Simulation summary

clean Ru(0001) vs. amorphous SiO2 with 4.1 OH/nm², initial uptake of tricarbonyl(2,3-dimethylbutadiene)ruthenium after the inhibitor bis(dimethylamino)dimethylsilane (100 Pa; a full layer wherever it stays), precursor pressure at the surface 10 Pa by transition-state theory on rev-vdW-DF2//r2SCAN+rVV10 (no better than guessing on published processes) (remark: this method missed its lab check on sticking probabilities; first steps on ideal surfaces, not a film's selectivity; one patch of a glass that a learned potential made; the slab has a lower form; this approach missed its lab check on selectivity; uptake on Ru(0001) may be too high; uptake on SiO2 may be too high) → log10 of the relative uptake rate on Ru(0001) versus SiO2 at 150 °C 3.9, log10 of the relative uptake rate on Ru(0001) versus SiO2 at 250 °C 3.2